non-spin-polarized r2SCAN+rVV10//rev-vdW-DF2 predicts that the reaction N(CH3)2* → CH3NCH2* + H* on C54-TiSi2(111) (remark: the same calculation in rev-vdW-DF2 missed its lab check; these minima needn't be the lowest) has a ΔE‡_fwd relative to the local minimum adjoining the TS on the reactant side of 1.286 eV and an Ea,rev from the local minimum directly following the TS of 0.745 eV.

non-spin-polarized r2SCAN+rVV10//rev-vdW-DF2 predicts that the elementary step CH2CHCHCH2O* + O* → CH2CHCHCHO* + OH* on Rh(211) (remark: the same calculation in rev-vdW-DF2 missed its lab check; these minima needn't be the lowest) has a ΔE‡_fwd relative to the local minimum adjoining the TS on the reactant side of 0.817 eV and an Ea,rev from the local minimum directly following the TS of 1.123 eV.